HSE06 hybrid DFT predicts that orthorhombic InRuMg in Amm2 (-3.6% biaxial strain in the (001) plane, other dimensions held) has a calculated band-gap energy of 0.0 eV.
HSE12 gives trigonal TiZr$_3$As$_4$ in P3m1 (at 5 GPa) a calculated band-gap energy of 0.0 eV.